{"compound": "fluorinated m-HfO2(-111) at a coverage of 18.3 F atoms nm⁻²", "system": "surface Hf atom (bonded to 4 F and 4 O; 2.2 Å below the adsorbate-free surface's top heavy atom) beside intact adsorbed MoF6, coverage 0.76 per nm²", "method": "PBEsol ΔSCF on r2SCAN+rVV10 geometries", "remark": "its lab check passed, but had no case like this; the surface is metastable, as it has a lower form; a bond of the surface opens; less sure for a transition metal in a compound", "ΔBE(Hf 4f7/2) vs. the substrate peak [eV]": 0.95}